According to PBE+U, Mg2TiGeO6 (R3) (-2.4% biaxial strain in the (10-10) plane) (remark: doubtful) has a hole eff. mass (directional harmonic avg.) of 1.387 m_e.